Simulation summary

When anatase TiO2 ((112) film at -2% biaxial strain, space group C2/c) is calculated with GGA-PBEsol (remark: not checked against measurements), the ω_min of the optical phonons at Γ (24-atom cell, nonanalytic term excluded) is 70 1/cm and the highest optic-mode wavenumber at the Brillouin-zone centre (cell of 24 atoms, LO–TO splitting omitted) is 823 1/cm.
When anatase TiO2 with 1 Ti replaced by Hf in a supercell of 8 formula units ((101) epitaxial film at a biaxial misfit strain of 0%, P-42m phase) is calculated with GGA-PBEsol (remark: not checked against measurements), the ω_min of the optical phonons at Γ (24-atom cell, nonanalytic term excluded) is 57 1/cm and the highest optic-mode wavenumber at the Brillouin-zone centre (cell of 24 atoms, LO–TO splitting omitted) is 844 1/cm.
We ran GGA-PBEsol on an anatase cell of 16 TiO2 units with calcium replacing 1 of the titanium atoms and 2 H in the interstices (space group C2, fully optimized lattice, most stable atomic arrangement found) (remark: not checked against measurements) and found that its ω_min of the optical phonons at Γ (50-atom cell, nonanalytic term excluded) is 64 1/cm and its highest optic-mode wavenumber at the Brillouin-zone centre (cell of 50 atoms, LO–TO splitting omitted) is 3450 1/cm.
When SrTiO3 perovskite (pseudomorphic (110) film on SrMoO3, P1 symmetry) is calculated with GGA-PBEsol (remark: not checked against measurements), the ω_min of the optical phonons at Γ (20-atom cell, nonanalytic term excluded) is 35 1/cm and the highest optic-mode wavenumber at the Brillouin-zone centre (cell of 20 atoms, LO–TO splitting omitted) is 806 1/cm.
We ran GGA-PBEsol on SrTiO3 (perovskite, 4 f.u. cell, 1 Zn in place of Ti, 2 La in place of Sr) (space group P1, fully optimized lattice, most stable atomic arrangement found) (remark: not checked against measurements) and found that its ω_min of the optical phonons at Γ (20-atom cell, nonanalytic term excluded) is 74 1/cm and its highest optic-mode wavenumber at the Brillouin-zone centre (cell of 20 atoms, LO–TO splitting omitted) is 770 1/cm.
We ran GGA-PBEsol on rutile TiO2 with 1 Al for Ti and 1 Ta for Ti in 8 formula units (lowest arrangement found, stress-free, space group Cm) (remark: not checked against measurements) and found that its ω_min of the optical phonons at Γ (24-atom cell, nonanalytic term excluded) is 52 1/cm and its highest optic-mode wavenumber at the Brillouin-zone centre (cell of 24 atoms, LO–TO splitting omitted) is 837 1/cm.
When the 8-formula-unit anatase TiO2 cell containing 2 Pb_Ti and 2 oxygen vacancies (V_O) (lowest-energy config. found, stress = 0, SG P-1) is calculated with GGA-PBEsol (remark: not checked against measurements; the anatase cell is probably only metastable), the ω_min of the optical phonons at Γ (22-atom cell, nonanalytic term excluded) is 41 1/cm and the highest optic-mode wavenumber at the Brillouin-zone centre (cell of 22 atoms, LO–TO splitting omitted) is 896 1/cm.
When rutile TiO2 with 2 Ti replaced by Al and 1 oxygen vacancy in a supercell of 16 formula units (lowest-energy configuration found, (110) film coherently strained to MoO2, space group P1) is calculated with GGA-PBEsol (remark: not checked against measurements; the rutile cell can't hold a distortion that may lower it; for one orientation of the dopants), the ω_min of the optical phonons at Γ (47-atom cell, nonanalytic term excluded) is 40 1/cm and the highest optic-mode wavenumber at the Brillouin-zone centre (cell of 47 atoms, LO–TO splitting omitted) is 892 1/cm.
When perovskite SrTiO3 with 4 Sr replaced by Ca in a supercell of 8 formula units (one quasi-random cell, (001) film at -1% biaxial strain, space group Pm) is calculated with GGA-PBEsol (remark: not checked against measurements; for one orientation of the dopants), the ω_min of the optical phonons at Γ (40-atom cell, nonanalytic term excluded) is 40 1/cm and the highest optic-mode wavenumber at the Brillouin-zone centre (cell of 40 atoms, LO–TO splitting omitted) is 823 1/cm.
When rutile-structured TiO2 with Ti-site Ge substitution (1 in 8 f.u.) ((110) epitaxial film at a biaxial misfit strain of 0%, C2/m phase) is calculated with GGA-PBEsol (remark: not checked against measurements; for one orientation of the dopants), the ω_min of the optical phonons at Γ (24-atom cell, nonanalytic term excluded) is 56 1/cm and the highest optic-mode wavenumber at the Brillouin-zone centre (cell of 24 atoms, LO–TO splitting omitted) is 798 1/cm.
When (In, Cl) co-doped rutile TiO2 with 2 In replacing Ti and 2 Cl replacing O in 8 formula units (lowest arrangement found, stress-free, space group Imma) is calculated with GGA-PBEsol (remark: not checked against measurements), the ω_min of the optical phonons at Γ (24-atom cell, nonanalytic term excluded) is 43 1/cm and the highest optic-mode wavenumber at the Brillouin-zone centre (cell of 24 atoms, LO–TO splitting omitted) is 756 1/cm.
We ran GGA-PBEsol on a (001) superlattice of perovskite SrTiO3 and BaTiO3 (1 and 1 cation planes in turn, stress-free, space group Cm) (remark: not checked against measurements) and found that its ω_min of the optical phonons at Γ (40-atom cell, nonanalytic term excluded) is 93 1/cm and its highest optic-mode wavenumber at the Brillouin-zone centre (cell of 40 atoms, LO–TO splitting omitted) is 801 1/cm.
We ran GGA-PBEsol on perovskite SrTiO3 with 4 Sr replaced by Ba in a supercell of 8 formula units (one quasi-random cell, (001) film clamped to the lattice of LaNiO3, space group P42mc) (remark: not checked against measurements; functionals give different forms of the perovskite cell; for one orientation of the dopants) and found that its ω_min of the optical phonons at Γ (40-atom cell, nonanalytic term excluded) is 76 1/cm and its highest optic-mode wavenumber at the Brillouin-zone centre (cell of 40 atoms, LO–TO splitting omitted) is 835 1/cm.
When LaAlO3 perovskite (stress-free, space group Imma) is calculated with GGA-PBEsol (remark: not checked against measurements), the ω_min of the optical phonons at Γ (20-atom cell, nonanalytic term excluded) is 34 1/cm and the highest optic-mode wavenumber at the Brillouin-zone centre (cell of 20 atoms, LO–TO splitting omitted) is 753 1/cm.
We ran GGA-PBEsol on Ca2TiO4 (Ruddlesden-Popper) ((001) film, ε_biaxial = -2%, SG Pbca) (remark: not checked against measurements) and found that its ω_min of the optical phonons at Γ (28-atom cell, nonanalytic term excluded) is 93 1/cm and its highest optic-mode wavenumber at the Brillouin-zone centre (cell of 28 atoms, LO–TO splitting omitted) is 830 1/cm.
We ran GGA-PBEsol on an anatase cell of 8 TiO2 units with 1 B and 1 Ta occupying Ti positions (space group P1, fully optimized lattice, most stable atomic arrangement found) (remark: not checked against measurements) and found that its ω_min of the optical phonons at Γ (24-atom cell, nonanalytic term excluded) is 56 1/cm and its highest optic-mode wavenumber at the Brillouin-zone centre (cell of 24 atoms, LO–TO splitting omitted) is 1269 1/cm.